Simulation summary

Fe3Sn (space group P63/mmc), +1% biaxial strain in the (10-10) plane / DFT-LDA / calculated band gap E_g 0.00 eV
La₂Pt (space group R3̄m, rhombohedral) / HSE06 hybrid DFT / average DOS within approximately ±0.2 eV of the Fermi level 0.876 states/eV per atom / average Fermi velocity 4.655 10⁵ m/s
Ag₂MgS₄Si (space group Pmn2₁, orthorhombic) / LAK / calculated band gap E_g 2.50 eV
Co₅PtTaTi (space group Pmm2, orthorhombic) / DFT (PBEsol) / bulk modulus 262 GPa